compound, system, functional, remark, binding energy E_b for E_F at midgap (positive = bound) [eV], binding energy E_b for E_F at the CBM (positive = bound) [eV], binding energy E_b for neutral defects (positive = bound) [eV]
GaN, F–S defect pair (F_i–S_N), HSE06, F_i can rearrange into a lower defect, 0.61, 0.61, 3.14